Computed values

When the Al_Ge-F_O complex in alpha-quartz GeO2 (P3121) (charge 0, atom: F with 1 Ge at 1.82 Å and 1 Al at 1.87 Å, part of the defect) is calculated with r2SCAN ΔSCF (remark: such values missed their lab check, which had only other elements), the F 1s core-level shift with respect to F_O in the +1 charge state is -0.62 eV, the F 1s initial-state CLS vs. F_O (q = +1) is -1.01 eV and the final-state screening term in ΔEB(F 1s) relative to F_O(q = +1) is 0.39 eV.
We ran r2SCAN ΔSCF on the F_O-Zr_Hf complex in monoclinic HfO2 (charge +1, on the O site with 3 Hf at 2.04 to 2.14 Å, atom: F with 2 Hf at 2.15 to 2.18 Å, 1 Zr at 2.30 Å and 6 O at 2.50 to 2.78 Å, part of the defect) (remark: such values missed their lab check, which had only other elements) and found that its F 1s core-level shift with respect to F_O in the +1 charge state is -0.04 eV, its F 1s initial-state CLS vs. F_O (q = +1) is -0.03 eV and its final-state screening term in ΔEB(F 1s) relative to F_O(q = +1) is -0.01 eV.
We ran r2SCAN ΔSCF on F on S's site next to Se on S's site in 2H-MoS2 (P63/mmc) (2H polytype, at the measured lattice, charge +1, atom: F with 3 Mo at 2.21 Å and 1 S at 2.80 Å, part of the defect) (remark: such values missed their lab check, which had only other elements) and found that its F 1s core-level shift with respect to F_S in the -1 charge state is 2.56 eV, its F 1s initial-state CLS vs. F_S (q = -1) is 2.46 eV and its final-state screening term in ΔEB(F 1s) relative to F_S(q = -1) is 0.10 eV.
We ran PBEsol ΔSCF on r2SCAN+rVV10 geometries on an F atom (bonded to C; one of 6 alike) of intact adsorbed hexafluorobutadiene on Si0.5Ge0.5(100)-p(2×2) (clean, asymmetric-dimer model) (surface concentration Γ = 0.82 nm⁻²) (remark: not checked against measurements; one random arrangement of the alloy) and found that its F 1s core-electron binding-energy shift relative to molecular C4F6 in the gas phase, F bound to C, mean over 6 atoms is -3.16 eV.